Calculated properties

Sr₅Pd₂Sn [Fmmm, No. 69], neutral Sn self-interstitial, 32-atom cell, from the pure elements; LDA (remark: doubtful: it includes the strain energy of another functional's geometry); formation energy: -0.8 eV
Sr₂BeP₂ [Cmc2₁, No. 36], neutral Be self-interstitial, 30-atom cell, from the pure elements; PET-OMat-S (machine-learned potential); formation energy: 1.2 eV
Ta2V2CN3 [P3m1], neutral C interstitial, 32-atom cell, from the pure elements; HSE06 (remark: doubtful: it includes the strain energy of another functional's geometry); formation energy: 0.8 eV
Cd₃Hg₂Se₂Te₃ [Cm, No. 8], neutral Te monovacancy (next to 4 Cd), 30-atom cell, from the pure elements; optB88-vdW (remark: doubtful: it includes the strain energy of another functional's geometry); formation energy: 2.0 eV
CaAg5 [F-43m], neutral Ca vacancy, 24-atom cell, Ca-rich; vdW-DF2 (remark: doubtful); formation energy: 2.1 eV
Sn₃Ge₄Se₂Te₅ [Cm, No. 8], neutral Ge monovacancy (site 1 of 4), 42-atom cell, from the pure elements; LDA (remark: doubtful: it includes the strain energy of another functional's geometry); formation energy: 0.6 eV
TiMoC [R3m], neutral Ti vacancy (site 1 of 2), 24-atom cell, from the pure elements; TPSS (remark: doubtful: it includes the strain energy of another functional's geometry); formation energy: 4.3 eV
MgZrPdAg [F4̄3m, No. 216], neutral Ag on the Zr site, 32-atom cell, from the pure elements; MS-PBEl (remark: doubtful: it includes the strain energy of another functional's geometry); formation energy: 1.0 eV
In₂Ga₆P₃As₅ [P1, No. 1], neutral As on the Ga site (site 4 of 6), 32-atom cell, from the pure elements; r2SCAN+D3(BJ)+SOC (remark: doubtful: it includes the strain energy of another functional's geometry); formation energy: 2.4 eV
AgTlSnF₆ [P312, No. 149], neutral interstitial Li atom, 27-atom cell, from the pure elements; HSE06 (remark: doubtful: it includes the strain energy of another functional's geometry); formation energy: -1.5 eV
Hf₂Zr₄CN₅ [Pmmm, No. 47], neutral Zr monovacancy (site 1 of 3), 48-atom cell, from the pure elements; N12 (remark: doubtful: it includes the strain energy of another functional's geometry); formation energy: 4.9 eV
Y3NiIn5 [P31m], neutral In vacancy (12-fold site), 27-atom cell, from the pure elements; PBEsol; formation energy: 1.9 eV
Zr₃PdCu₂Al₃ [P31m, No. 157], neutral Cu on the Al site, 27-atom cell, from the pure elements; PBEsol; formation energy: 1.2 eV
KB₂TaO₆ [Pmn2₁, No. 31], neutral K monovacancy, 40-atom cell, from the pure elements; MACE-MPA-0 (machine-learned potential); formation energy: 3.3 eV
AuInBi [P3m1], neutral Au interstitial, 36-atom cell, from the pure elements; LDA (remark: doubtful: it includes the strain energy of another functional's geometry); formation energy: 0.4 eV
Sc₂FeS₄ [I4₁/amd, No. 141], neutral interstitial Cu atom, 28-atom cell, from the pure elements; PBEsol; formation energy: 0.1 eV